DFT results

According to r2SCAN meta-GGA, K2Pd3S4 in Fddd has a crystal density of 4.13 g cm⁻³, a signed distance to the hull of all other phases (positive above) of -33 meV per atom and an E_coh of 3.71 eV per atom.
According to r2SCAN meta-GGA, LiCuIn2Se4 in I-4 has a crystal density of 5.05 g cm⁻³, a signed distance to the hull of all other phases (positive above) of 4 meV per atom and an E_coh of 3.35 eV per atom.